Calculated properties

r²SCAN+rVV10 with HSE06 band edges gives a R3m Ga3PO7(11-20)/F-43m CdTe(110) junction a valence offset (film less substrate) of -2.64 eV and a conduction offset (film less substrate) of 1.53 eV. r²SCAN+rVV10 with HSE06 band edges predicts that a R-3 CaSnO3(01-12)/F-43m BN(100) junction has a valence offset (film less substrate) of -2.76 eV and a conduction offset (film less substrate) of -3.74 eV. r²SCAN+rVV10 with HSE06 band edges gives a F-43m ZnS(110)/R-3m RbNdO2(10-14) junction (remark: 4f levels left out) a valence offset (film less substrate) of 0.776 eV and a conduction offset (film less substrate) of -0.609 eV. r²SCAN+rVV10 with HSE06 band edges gives a Fm-3m Li2O(111)/Fm-3m SrF2(111) junction a valence offset (film less substrate) of 4.80 eV and a conduction offset (film less substrate) of 2.40 eV. r²SCAN+rVV10 with HSE06 band edges predicts that a P4/nmm BiOBr(001)/P-3m1 Sm2O2Se(01-11) junction (remark: 4f levels left out) has a valence offset (film less substrate) of -2.79 eV and a conduction offset (film less substrate) of -2.97 eV. r²SCAN+rVV10 with HSE06 band edges gives a P4_2/mnm FeGa3(111)/Fm-3m K2S(111) junction a valence offset (film less substrate) of 1.37 eV and a conduction offset (film less substrate) of -1.06 eV. r²SCAN+rVV10 with HSE06 band edges gives a Fm-3m BaTe(100)/Pnma SrCaSn(100) junction a valence offset (film less substrate) of -1.84 eV and a conduction offset (film less substrate) of -0.411 eV. r²SCAN+rVV10 with HSE06 band edges predicts that a Fm-3m KF(100)/Fm-3m NaF(100) junction has a valence offset (film less substrate) of 0.184 eV and a conduction offset (film less substrate) of -0.252 eV. r²SCAN+rVV10 with HSE06 band edges predicts that P42/nmc HfO2(101) on R-3m KErS2(0001) (remark: 4f levels left out) has a valence offset (film less substrate) of -5.33 eV and a conduction offset (film less substrate) of -2.22 eV. r²SCAN+rVV10 with HSE06 band edges predicts that a Fm-3m KCl(100)/P-4m2 CdZnTe2(001) [zincblende (100)] junction has a valence offset (film less substrate) of -3.21 eV and a conduction offset (film less substrate) of 1.85 eV. r²SCAN+rVV10 with HSE06 band edges predicts that a Fm-3m PbS(100)/Fm-3m SrS(100) junction has a valence offset (film less substrate) of 1.74 eV and a conduction offset (film less substrate) of -1.23 eV. r²SCAN+rVV10 with HSE06 band edges gives a P3_221 SiO2(10-10)/Ima2 Ca2Ga2O5(010) junction a valence offset (film less substrate) of -1.73 eV and a conduction offset (film less substrate) of 2.13 eV.